Simulation summary

Q: What does r2SCAN meta-GGA give for Nd2MoO6 in I41/acd?
A: The max. phonon frequency is 917 1/cm, the centroid of the phonon DOS is 346 1/cm, the θD (from mean phonon frequency) is 664 K, the largest phonon band gap is 180 1/cm, the zero-point energy is 64.4 meV per atom and the mass-specific isochoric heat capacity at 298 K is 0.362 J g⁻¹ K⁻¹.

Task: estimate the r²SCAN+U+rVV10 result for NiHfCl6 in P-31c.
Answer: max. phonon frequency 337 1/cm, centroid of the phonon DOS 180 1/cm, θD (from mean phonon frequency) 345 K, largest phonon band gap 29 1/cm, zero-point energy 33.5 meV per atom and mass-specific isochoric heat capacity at 298 K 0.411 J g⁻¹ K⁻¹

Task: estimate the r2SCAN meta-GGA result for AgZnF6 in R-3.
Answer: max. phonon frequency 591 1/cm, frequency of the uppermost LO branch as q → 0 585 1/cm, centroid of the phonon DOS 258 1/cm, θD (from mean phonon frequency) 495 K, largest phonon band gap 26 1/cm and zero-point energy 48.0 meV per atom

Q: What does r2SCAN meta-GGA give for tetragonal CsAgH2 in I-42d?
A: The max. phonon frequency is 1480 1/cm, the centroid of the phonon DOS is 372 1/cm, the θD (from mean phonon frequency) is 713 K, the largest phonon band gap is 874 1/cm, the zero-point energy is 69.1 meV per atom and the mass-specific isochoric heat capacity at 298 K is 0.319 J g⁻¹ K⁻¹.

Task: estimate the r²SCAN+U result for alpha-manganese(IV) fluoride.
Answer: max. phonon frequency 783 1/cm, frequency of the uppermost LO branch as q → 0 783 1/cm, centroid of the phonon DOS 347 1/cm, θD (from mean phonon frequency) 665 K, largest phonon band gap 104 1/cm and zero-point energy 64.5 meV per atom

Q: What does r2SCAN meta-GGA give for cubic Mg6ZrS8 in Fm-3m?
A: The max. phonon frequency is 389 1/cm, the frequency of the uppermost LO branch as q → 0 is 389 1/cm, the centroid of the phonon DOS is 221 1/cm, the θD (from mean phonon frequency) is 423 K, the largest phonon band gap is 0 1/cm and the zero-point energy is 41.0 meV per atom.

Task: estimate the r2SCAN meta-GGA result for monoclinic KPrPdO3 in C2/m.
Answer: max. phonon frequency 711 1/cm, frequency of the uppermost LO branch as q → 0 711 1/cm, centroid of the phonon DOS 266 1/cm, θD (from mean phonon frequency) 510 K, largest phonon band gap 41 1/cm and zero-point energy 49.4 meV per atom

Q: What does r2SCAN meta-GGA give for tetragonal potassium tetraperoxovanadate(V) (K3V(O2)4) in I-42m?
A: The max. phonon frequency is 965 1/cm, the centroid of the phonon DOS is 334 1/cm, the θD (from mean phonon frequency) is 641 K, the largest phonon band gap is 282 1/cm, the zero-point energy is 62.2 meV per atom and the mass-specific isochoric heat capacity at 298 K is 0.792 J g⁻¹ K⁻¹.

Q: What does r2SCAN meta-GGA give for tetragonal SmRuAsO in P4/nmm?
A: The max. phonon frequency is 544 1/cm, the centroid of the phonon DOS is 230 1/cm, the θD (from mean phonon frequency) is 441 K, the largest phonon band gap is 37 1/cm, the zero-point energy is 42.8 meV per atom and the mass-specific isochoric heat capacity at 298 K is 0.258 J g⁻¹ K⁻¹.

Task: estimate the r2SCAN meta-GGA result for hcp Ru in P63/mmc.
Answer: max. phonon frequency 264 1/cm, centroid of the phonon DOS 199 1/cm, θD (from mean phonon frequency) 381 K, largest phonon band gap 0 1/cm, zero-point energy 37.0 meV per atom and mass-specific isochoric heat capacity at 298 K 0.228 J g⁻¹ K⁻¹
Experimentally, it has a Debye temperature of 600 K (hexagonal).

Q: What does r2SCAN meta-GGA give for monoclinic Ag2AsS2 in C2/m?
A: The max. phonon frequency is 388 1/cm, the centroid of the phonon DOS is 154 1/cm, the θD (from mean phonon frequency) is 295 K, the largest phonon band gap is 73 1/cm, the zero-point energy is 28.6 meV per atom and the mass-specific isochoric heat capacity at 298 K is 0.330 J g⁻¹ K⁻¹.

Q: What does r²SCAN+rVV10 give for tetragonal AgCuZnSnTe4 in I-4 (remark: may be too low, without LO-TO splitting)?
A: The max. phonon frequency is 199 1/cm.

Q: What does r²SCAN+rVV10 give for orthorhombic Cs2Au2SnS4 in Fddd?
A: The max. phonon frequency is 349 1/cm, the frequency of the uppermost LO branch as q → 0 is 349 1/cm, the centroid of the phonon DOS is 152 1/cm, the θD (from mean phonon frequency) is 291 K, the largest phonon band gap is 129 1/cm and the zero-point energy is 28.2 meV per atom.

Task: estimate the r²SCAN+rVV10 result for Rb6CaI8 in R-3.
Answer: max. phonon frequency 183 1/cm, frequency of the uppermost LO branch as q → 0 183 1/cm, centroid of the phonon DOS 69 1/cm, θD (from mean phonon frequency) 133 K, largest phonon band gap 61 1/cm and zero-point energy 12.9 meV per atom

Task: estimate the r²SCAN+U result for monoclinic perovskite bismuth manganese trioxide in C2/c.
Answer: max. phonon frequency 607 1/cm, frequency of the uppermost LO branch as q → 0 607 1/cm, centroid of the phonon DOS 299 1/cm, θD (from mean phonon frequency) 573 K, largest phonon band gap 0 1/cm and zero-point energy 55.6 meV per atom

Task: estimate the r²SCAN+rVV10 result for rhombohedral ordered Hg0.5Cd0.5Se in R3m (remark: may be too low, without LO-TO splitting).
Answer: max. phonon frequency 194 1/cm

Task: estimate the r²SCAN+rVV10 result for SrAg2SnSeS3 in P1.
Answer: max. phonon frequency 370 1/cm, frequency of the uppermost LO branch as q → 0 370 1/cm, centroid of the phonon DOS 147 1/cm, θD (from mean phonon frequency) 283 K, largest phonon band gap 64 1/cm and zero-point energy 27.4 meV per atom

Task: estimate the r2SCAN meta-GGA result for orthorhombic Cu2OF2 in Ibam (remark: has imaginary modes; may be too low, without LO-TO splitting).
Answer: max. phonon frequency 638 1/cm

Task: estimate the r²SCAN+rVV10 result for AgBiSe3 in Cmcm (remark: may be too low, without LO-TO splitting).
Answer: max. phonon frequency 241 1/cm

Task: estimate the r²SCAN+rVV10 result for monoclinic MgMnGa4Se8 in C2.
Answer: max. phonon frequency 308 1/cm, frequency of the uppermost LO branch as q → 0 308 1/cm, centroid of the phonon DOS 166 1/cm, θD (from mean phonon frequency) 318 K, largest phonon band gap 14 1/cm and zero-point energy 30.8 meV per atom

Task: estimate the r²SCAN+U result for monoclinic Mg3MnO2(BO3)2 in C2/m.
Answer: max. phonon frequency 1558 1/cm, frequency of the uppermost LO branch as q → 0 1502 1/cm, centroid of the phonon DOS 518 1/cm, θD (from mean phonon frequency) 994 K, largest phonon band gap 178 1/cm and zero-point energy 96.4 meV per atom

Task: estimate the r2SCAN meta-GGA result for Dy2O2S in P-3m1.
Answer: max. phonon frequency 561 1/cm, frequency of the uppermost LO branch as q → 0 560 1/cm, centroid of the phonon DOS 275 1/cm, θD (from mean phonon frequency) 527 K, largest phonon band gap 0 1/cm and zero-point energy 51.1 meV per atom

Task: estimate the r2SCAN meta-GGA result for Heusler Ni2TiIn.
Answer: max. phonon frequency 247 1/cm, centroid of the phonon DOS 160 1/cm, θD (from mean phonon frequency) 308 K, largest phonon band gap 0 1/cm, zero-point energy 29.8 meV per atom and mass-specific isochoric heat capacity at 298 K 0.337 J g⁻¹ K⁻¹

Q: What does r2SCAN meta-GGA give for CrSi2-type niobium digermanide?
A: The max. phonon frequency is 272 1/cm, the centroid of the phonon DOS is 177 1/cm, the θD (from mean phonon frequency) is 340 K, the largest phonon band gap is 0 1/cm, the zero-point energy is 33.0 meV per atom and the mass-specific isochoric heat capacity at 298 K is 0.295 J g⁻¹ K⁻¹.

Task: estimate the r2SCAN meta-GGA result for NaBiO2 in C2/c.
Answer: max. phonon frequency 594 1/cm, frequency of the uppermost LO branch as q → 0 590 1/cm, centroid of the phonon DOS 238 1/cm, θD (from mean phonon frequency) 457 K, largest phonon band gap 7 1/cm and zero-point energy 44.3 meV per atom

Task: estimate the r²SCAN+U result for orthorhombic Sr4FePtO8 in Cmmm (remark: may be too low, without LO-TO splitting).
Answer: max. phonon frequency 658 1/cm

Q: What does r²SCAN+rVV10 give for orthorhombic BaMgTe2 in Pnma?
A: The max. phonon frequency is 290 1/cm, the frequency of the uppermost LO branch as q → 0 is 290 1/cm, the centroid of the phonon DOS is 109 1/cm, the θD (from mean phonon frequency) is 210 K, the largest phonon band gap is 40 1/cm and the zero-point energy is 20.3 meV per atom.

Q: What does r2SCAN meta-GGA give for monoclinic CaAsP in C2?
A: The max. phonon frequency is 417 1/cm, the centroid of the phonon DOS is 192 1/cm, the θD (from mean phonon frequency) is 369 K, the largest phonon band gap is 57 1/cm, the zero-point energy is 35.8 meV per atom and the mass-specific isochoric heat capacity at 298 K is 0.471 J g⁻¹ K⁻¹.

Task: estimate the r2SCAN meta-GGA result for tetragonal Ag6CrSiO8 in I41/amd (remark: may be too low, without LO-TO splitting).
Answer: max. phonon frequency 926 1/cm

Task: estimate the r2SCAN meta-GGA result for sodalite-type Sr4Al6O12Te.
Answer: max. phonon frequency 964 1/cm, centroid of the phonon DOS 399 1/cm, θD (from mean phonon frequency) 765 K, largest phonon band gap 118 1/cm, zero-point energy 74.2 meV per atom and mass-specific isochoric heat capacity at 298 K 0.498 J g⁻¹ K⁻¹

Q: What does r2SCAN meta-GGA give for tetragonal Sr2Cr2OSe2F2 in I4/mmm (remark: has imaginary modes; may be too low, without LO-TO splitting)?
A: The max. phonon frequency is 551 1/cm.

Q: What does r2SCAN meta-GGA give for monoclinic trimagnesium diarsenate (Mg3(AsO4)2) in P21/c?
A: The max. phonon frequency is 951 1/cm, the frequency of the uppermost LO branch as q → 0 is 951 1/cm, the centroid of the phonon DOS is 424 1/cm, the θD (from mean phonon frequency) is 813 K, the largest phonon band gap is 179 1/cm and the zero-point energy is 78.8 meV per atom.